DFT results

C8H16N2O6 (No. 14)
functional: r2SCAN+rVV10 shifted to the HSE06 gap
refractive index at long wavelengths: 1.69
electronic permittivity: 2.87
refractive index at 589 nm: 1.73
birefringence at long wavelengths: 0.118
birefringence at 589 nm: 0.135
Abbe number: 25

potassium indium bismuth oxide K2InBiO (No. 11)
functional: r2SCAN shifted to the HSE06 gap + SOC
refractive index at long wavelengths: 3.02
electronic permittivity: 9.12
refractive index at 589 nm: 2.57
birefringence at long wavelengths: 1.296
birefringence at 589 nm: 0.837
onset of direct absorption at 1 per μm: 0.51 eV

C22H18O8 (No. 2)
functional: r2SCAN+rVV10 shifted to the HSE06 gap
refractive index at long wavelengths: 1.82
electronic permittivity: 3.30
refractive index at 589 nm: 1.88
birefringence at long wavelengths: 0.295
birefringence at 589 nm: 0.346
Abbe number: 16

CsBiF6 (cesium hexafluorobismuthate) (No. 148)
functional: r2SCAN shifted to the HSE06 gap
refractive index at long wavelengths: 1.52
electronic permittivity: 2.31
refractive index at 589 nm: 1.54
birefringence at long wavelengths: 0.011
birefringence at 589 nm: 0.011
Abbe number: 47

Li2HfTiIr2Ge2 (No. 115)
functional: r2SCAN shifted to the HSE06 gap
refractive index at long wavelengths: 3.88
electronic permittivity: 15.0
refractive index at 589 nm: 4.61
birefringence at long wavelengths: 0.005
birefringence at 589 nm: 0.043
onset of direct absorption at 1 per μm: 2.43 eV

francium tungsten chloride FrWCl6 (No. 15)
functional: r2SCAN+U+rVV10 shifted to the HSE06 gap
refractive index at long wavelengths: 2.08
electronic permittivity: 4.33
refractive index at 589 nm: 2.30
birefringence at long wavelengths: 0.048
birefringence at 589 nm: 0.055
onset of direct absorption at 1 per μm: 1.50 eV

rubidium potassium uranium oxide Rb2KU2O7 (No. 63)
functional: r2SCAN+U shifted to the HSE06 gap
refractive index at long wavelengths: 1.93
electronic permittivity: 3.71
refractive index at 589 nm: 1.98
birefringence at long wavelengths: 0.029
birefringence at 589 nm: 0.023
Abbe number: 25

NaSnICl2 (No. 11)
functional: r2SCAN+rVV10 shifted to the HSE06 gap
refractive index at long wavelengths: 2.08
electronic permittivity: 4.34
refractive index at 589 nm: 2.19
birefringence at long wavelengths: 0.165
birefringence at 589 nm: 0.213
Abbe number: 13

InS (I4/mmm)
functional: r2SCAN shifted to the HSE06 gap
refractive index at long wavelengths: 3.26
electronic permittivity: 10.6
refractive index at 589 nm: 3.92
birefringence at long wavelengths: 0.238
birefringence at 589 nm: 0.411
onset of direct absorption at 1 per μm: 1.67 eV

Rb2Eu(CO3)2 (R-3m)
functional: r2SCAN shifted to the HSE06 gap
refractive index at long wavelengths: 1.63
electronic permittivity: 2.66
refractive index at 589 nm: 1.66
birefringence at long wavelengths: 0.134
birefringence at 589 nm: 0.146
Abbe number: 22

magnesium molybdenum fluoride MgMoF6 (No. 12)
functional: r2SCAN+U+rVV10 shifted to the HSE06 gap
refractive index at long wavelengths: 1.58
electronic permittivity: 2.51
refractive index at 589 nm: 1.60
birefringence at long wavelengths: 0.075
birefringence at 589 nm: 0.079
onset of direct absorption at 1 per μm: 4.75 eV

CoAl2Cl8 (C2/c)
functional: r2SCAN+U+rVV10 shifted to the HSE06 gap
refractive index at long wavelengths: 1.71
electronic permittivity: 2.92
refractive index at 589 nm: 1.73
birefringence at long wavelengths: 0.028
birefringence at 589 nm: 0.031
Abbe number: 44

clinopyroxene CaMnGe2O6
functional: r2SCAN+U shifted to the HSE06 gap
refractive index at long wavelengths: 1.82
electronic permittivity: 3.31
refractive index at 589 nm: 1.85
birefringence at long wavelengths: 0.056
birefringence at 589 nm: 0.060
Abbe number: 35

C17H16ClN2O2P (No. 2)
functional: r2SCAN+rVV10 shifted to the HSE06 gap
refractive index at long wavelengths: 1.77
electronic permittivity: 3.14
refractive index at 589 nm: 1.82
birefringence at long wavelengths: 0.241
birefringence at 589 nm: 0.267
Abbe number: 21

P4S3 (Pnma)
functional: r2SCAN+rVV10 shifted to the HSE06 gap
refractive index at long wavelengths: 2.40
electronic permittivity: 5.75
refractive index at 589 nm: 2.52
birefringence at long wavelengths: 0.107
birefringence at 589 nm: 0.119
Abbe number: 15

K3LuSi2O7 (No. 194)
functional: r2SCAN shifted to the HSE06 gap
refractive index at long wavelengths: 1.62
electronic permittivity: 2.61
refractive index at 589 nm: 1.63
birefringence at long wavelengths: 0.005
birefringence at 589 nm: 0.005
Abbe number: 63

KBH4 (R-3m)
functional: r2SCAN shifted to the HSE06 gap
refractive index at long wavelengths: 1.51
electronic permittivity: 2.29
refractive index at 589 nm: 1.53
birefringence at long wavelengths: 0.004
birefringence at 589 nm: 0.004
Abbe number: 51
expt.: KBH4 (cubic, Fm-3m): refractive index 1.494 (at 589 nm, 298 K)

sodium tin oxide Na4SnO3 (No. 9)
functional: r2SCAN shifted to the HSE06 gap
refractive index at long wavelengths: 1.89
electronic permittivity: 3.59
refractive index at 589 nm: 2.04
birefringence at long wavelengths: 0.065
birefringence at 589 nm: 0.097
Abbe number: 6.4

Cs4NiP2S8 (No. 2)
functional: r2SCAN+rVV10 shifted to the HSE06 gap
refractive index at long wavelengths: 1.96
electronic permittivity: 3.84
refractive index at 589 nm: 2.01
birefringence at long wavelengths: 0.157
birefringence at 589 nm: 0.183
Abbe number: 24

Ba2CaBi2 (Cmc21)
functional: r2SCAN+rVV10 shifted to the HSE06 gap
refractive index at long wavelengths: 2.92
electronic permittivity: 8.54
refractive index at 589 nm: 3.88
birefringence at long wavelengths: 0.034
birefringence at 589 nm: 0.335
onset of direct absorption at 1 per μm: 1.49 eV

Mg3FeSi2O8 (No. 14)
functional: r2SCAN+U shifted to the HSE06 gap
refractive index at long wavelengths: 1.69
electronic permittivity: 2.85
refractive index at 589 nm: 1.71
birefringence at long wavelengths: 0.033
birefringence at 589 nm: 0.035
Abbe number: 61

americium rhenium hydride AmReH9 (No. 194)
functional: r2SCAN shifted to the HSE06 gap
refractive index at long wavelengths: 2.44
electronic permittivity: 5.97
refractive index at 589 nm: 2.08
birefringence at long wavelengths: 0.213
birefringence at 589 nm: 0.718
onset of direct absorption at 1 per μm: 1.35 eV

CuRe2O8 (copper(II) perrhenate) (No. 2)
functional: r2SCAN+rVV10 shifted to the HSE06 gap
refractive index at long wavelengths: 1.91
electronic permittivity: 3.65
refractive index at 589 nm: 1.95
birefringence at long wavelengths: 0.034
birefringence at 589 nm: 0.036
Abbe number: 35

thallium hafnium oxide Tl2HfO3 (No. 11)
functional: r2SCAN+rVV10 shifted to the HSE06 gap
refractive index at long wavelengths: 2.56
electronic permittivity: 6.53
refractive index at 589 nm: 2.93
birefringence at long wavelengths: 0.443
birefringence at 589 nm: 0.917
onset of direct absorption at 1 per μm: 2.40 eV

AgCuCdSiTe4 (No. 82)
functional: r2SCAN+rVV10 shifted to the HSE06 gap
refractive index at long wavelengths: 3.06
electronic permittivity: 9.36
refractive index at 589 nm: 3.68
birefringence at long wavelengths: 0.069
birefringence at 589 nm: 0.136
onset of direct absorption at 1 per μm: 1.22 eV

strontium silver zirconium sulfide Sr2Ag2ZrS5 (No. 12)
functional: r2SCAN shifted to the HSE06 gap
refractive index at long wavelengths: 2.61
electronic permittivity: 6.81
refractive index at 589 nm: 2.90
birefringence at long wavelengths: 0.221
birefringence at 589 nm: 0.406
onset of direct absorption at 1 per μm: 1.98 eV

CsRbB2Br8 (No. 147)
functional: r2SCAN+rVV10 shifted to the HSE06 gap
refractive index at long wavelengths: 1.75
electronic permittivity: 3.07
refractive index at 589 nm: 1.78
birefringence at long wavelengths: 0.014
birefringence at 589 nm: 0.016
Abbe number: 39

TlSb(AsO4)2 (No. 147)
functional: r2SCAN shifted to the HSE06 gap
refractive index at long wavelengths: 1.81
electronic permittivity: 3.29
refractive index at 589 nm: 1.85
birefringence at long wavelengths: 0.050
birefringence at 589 nm: 0.056
Abbe number: 32

thallium vanadium fluoride TlVF4 (No. 11)
functional: r2SCAN+U shifted to the HSE06 gap
refractive index at long wavelengths: 1.67
electronic permittivity: 2.79
refractive index at 589 nm: 1.69
birefringence at long wavelengths: 0.034
birefringence at 589 nm: 0.035
Abbe number: 42

C4H7CuNO5 (No. 14)
functional: r2SCAN+rVV10 shifted to the HSE06 gap
refractive index at long wavelengths: 1.59
electronic permittivity: 2.54
refractive index at 589 nm: 1.61
birefringence at long wavelengths: 0.048
birefringence at 589 nm: 0.052
Abbe number: 54

Rb2Li2PaSe4 (C2/m)
functional: r2SCAN+rVV10 shifted to the HSE06 gap
refractive index at long wavelengths: 2.09
electronic permittivity: 4.38
refractive index at 589 nm: 2.18
birefringence at long wavelengths: 0.087
birefringence at 589 nm: 0.105
onset of direct absorption at 1 per μm: 2.67 eV

Rb2PbP2S6 (R-3m)
functional: r2SCAN+rVV10 shifted to the HSE06 gap
refractive index at long wavelengths: 2.49
electronic permittivity: 6.22
refractive index at 589 nm: 2.82
birefringence at long wavelengths: 0.072
birefringence at 589 nm: 0.003
onset of direct absorption at 1 per μm: 1.25 eV